Computed values

DD-PBE0 on HSE06 geometries run on aluminum nitride (AlN), Ge–Y defect pair (Ge_Al–Y_Al), charge 0, spin 1/2, about C1 symmetry, nucleus: Al with 4 N at 1.87 to 1.89 Å, 3.17 Å from the atom with the most spin (remark: this charge is never the stable one; the isotropic part lacks core polarization) finished: isotropic hyperfine parameter a for ²⁷Al = 29.2 MHz, ²⁷Al dipolar hyperfine coupling b (A∥ = a_iso + 2b) = 2.25 MHz